DFT results

CaLa2Te4 in R-3m by r2SCAN+rVV10 → compression modulus 26 GPa
La4PdO7 (20-1) in C2/m, monoclinic by DFT (r2SCAN) → ionization energy 4.41 eV
ZnIn2SiN4 in Pmn2_1, orthorhombic by DFT (r2SCAN) → ΔHf -0.49 eV/atom
VMo7PdAu3 in C2/m, monoclinic by DFT (r2SCAN) → compression modulus 221 GPa
PtSO4 in Pccm, orthorhombic by hybrid DFT (HSE06) → computed E_gap 3.06 eV
Zr2S (100) in Pnnm, orthorhombic by r2SCAN+rVV10 → γ_surf 1.52 J/m^2
CdSb2O4 in P4_2/mbc, tetragonal, carriers: electrons by HSE06 with spin-orbit coupling where it matters, over all directions → me* 0.86 m0
Rb2SnBr4 in Cmmm by r2SCAN+rVV10 → ρ_calc 3.33 g/cm3, energy above the convex hull of competing phases 63 meV atom⁻¹, E_coh 3.05 eV/atom
DyRh2B2 in I4/mmm, tetragonal by DFT (r2SCAN) (remark: 4f moments left out) → magnetic moment 0.00 μB/atom
Hf3Ti3BTe2 in P-62m, hexagonal by DFT (r2SCAN) (remark: the magnetic order is undecided) → magnetic moment 0.09 μB/atom
YMgAgAs2 in P3m1, trigonal by r2SCAN+rVV10 → ρ_calc 5.65 g/cm3, E_coh 4.06 eV/atom
KTl3Zn2B4O10 in P-1, triclinic by DFT (r2SCAN) → shear modulus 9 GPa, Young's modulus E 24 GPa
NaLaY6Zr2N10 in P-6m2, hexagonal by DFT (r2SCAN) → shear modulus 83.1 GPa, Young's modulus E 210 GPa
Hf3Al (211) in Pm-3m, cubic by DFT (r2SCAN) → γ_surf 2.11 J/m^2
AcTaO4 in Cmc2_1, orthorhombic, O-site vacancy by the study of a defect (r2SCAN, against HSE06's band edges) → energy to form one oxygen vacancy in the most reducing (O-poor) limit, with the Fermi level at the centre of the band gap -2.26 eV
BiMg2VO6 in Cmcm, orthorhombic by DFT (r2SCAN) → atomic volume 13.3 Å^3/atom
Lu4Zr2Nb4GeC8 in P2/m by DFT (r2SCAN) → ΔHf -0.70 eV/atom
ScPd6Sn in P4/mmm, tetragonal by DFT (r2SCAN) → atomic volume 15.9 Å^3/atom
Ni11Pt20Cu4Au4Zn3 in Cmmm by DFT (r2SCAN) → energy above the convex hull of competing phases 18 meV atom⁻¹, D(EF) 0.68 per eV per atom
LiIr2Te4 in P-3m1 by r2SCAN+rVV10 → magnetic moment 0.00 μB/atom
CoAu4Al4 in Cmmm, orthorhombic by DFT (r2SCAN) → ρ_calc 11.13 g/cm3, energy above the convex hull of competing phases 82 meV atom⁻¹, E_coh 3.96 eV/atom, D(EF) 0.31 per eV per atom
BaAgCuTe2 in P4/nmm, tetragonal, interstitial H atom by the study of a defect (r2SCAN, against HSE06's band edges) → defect formation enthalpy at mid-gap EF under the growth conditions most favourable to the defect 1.75 eV
RuCu in P4/nmm, tetragonal by DFT (r2SCAN) → magnetic moment 0.00 μB/atom
Cs2PtTe2S in P1, triclinic by r2SCAN+rVV10 → compression modulus 20 GPa
La2MgPdO6 in P21/c by hybrid DFT (HSE06) → computed E_gap 3.42 eV
V11S16 in P-1, triclinic by DFT (r2SCAN) → ΔHf -1.25 eV/atom
BaCu2O4 in P4/mnc by hybrid DFT (HSE06) → computed E_gap 2.85 eV
Sr2MnO3 (012) in Pnma, orthorhombic by DFT (r2SCAN) (remark: on (012), next to Mn) → EFS(H2 dissociation, adjacent fragments, r²SCAN) 0.29 eV
AgZn2AlSe4 in I-4, tetragonal, interstitial H atom by r2SCAN, against HSE06's band edges → donor CTL below the CB minimum 0.66 eV, acceptor ionisation energy (EA − EV) 1.42 eV, ionization energy of the deepest defect level, measured from the nearer band edge 0.66 eV, ΔE_form(H_i, q = +1) at the VBM 0.65 eV
ZrNb2C2 in Fddd, neutral C vacancy by DFT (r2SCAN) → change in net magnetic moment per vacancy 0.00 μB
WRu2Ir (041) in Cmcm, orthorhombic by DFT (r2SCAN) → workfunction 4.94 eV
GdLuGaAlO6 in I4_1/a, tetragonal by hybrid DFT (HSE06) → computed E_gap 5.62 eV